Simulation summary

the (100) HgCd2S2Se surface in Cmc21 (slab thickness = 18.9 Å) was studied in vdW-DF3-opt2 (remark: doubtful: it includes the strain energy of another functional's geometry), where its surface energy equals 0.5 J m⁻².